crystal	symmetry	system	method	remark	result
tetragonal PtRu2Nb	No. 123	[100]–[001] shear strain: +2.25%	PET-OMat-S (machine-learned potential)	without LO-TO splitting	maximum zone-center phonon frequency (no LO-TO splitting) 203 cm-1
YNaSTe	Cmmm	-	r2SCAN+D3(BJ)	-	total (electronic + ionic) dielectric constant 16.5
rhombohedral Ga5P4Bi	No. 160	-	DFT-HSE06	-	calculated VBM–CBM gap 0.00 eV
NaAg3ZrSe4	P-43m	-	DFT-r2SCAN	-	total (electronic + ionic) dielectric constant 6.9
tetragonal AlWTi	No. 107	-	SOGGA	-	near-Fermi-level density of states (DOS, window half-width ≈ 0.2 eV) 1.033 states/eV per atom; Fermi velocity averaged over the Fermi surface 2.349 10⁵ m/s; orientationally averaged unscreened plasma frequency 3.427 eV; ħω_p,ab 3.903 eV; unscreened plasma frequency along c 2.184 eV; orientation-averaged ρλ product 11.37 10⁻¹⁶ Ω m²
tetragonal NiCuMoTi3	No. 139	-1% (110) biaxial strain	DFT-r2SCAN	-	a 4.432 Å; cell parameter along the c axis 17.55 Å; D_calc 6.972 g/cm³; avg. NN distance rNN 2.627 Å; min. Cu–1NN distance 2.624 Å; largest Cu–ligand distance in the first coordination shell 3.169 Å
orthorhombic TiAgNaRb2Se4	No. 21	at 2 gigapascals	DFT-r2SCAN	-	largest Se–ligand distance in the first coordination shell 2.749 Å; relative volume change -8.489 %
MgSn4Se5	R-3m	+1% biaxial strain in the (0001) plane	r2SCAN+SOC	-	V/N 26.3 Å³ per atom
tetragonal Pb3Zn2Te5	No. 119	-	DFT-HSE06	-	calculated VBM–CBM gap 0.71 eV
tetragonal Zn3SeTe2	No. 119	-	DFT (LDA)	-	enthalpy of formation -0.34 eV atom⁻¹
hexagonal LuC8	No. 191	-	DFT-r2SCAN	-	V/N 10.0 Å³ per atom
cubic GaCo2Ge	No. 225	-	PET-OMat-S (machine-learned potential)	-	enthalpy of formation -0.16 eV atom⁻¹
Li6YLuAs4	C2/m	-	PET-MAD-S 1.6+D3(BJ) (machine-learned potential)	-	enthalpy of formation -1.19 eV atom⁻¹
GeBiTe2Se	C2	+0.5% biaxial strain in the (001) plane	r2SCAN+D3(BJ)	-	largest Ge–ligand distance in the first coordination shell 2.594 Å; lattice strain Δd/d0 of the (001) planes -0.424 %
NbRhGe	F-43m	-	DFT (LDA)	-	V/N 16.8 Å³ per atom
tetragonal Be3Fe	No. 123	uniaxial strain ∥ [110]: -0.8%	DFT-PBEsol	not the ground state	average transverse strain 0.157 %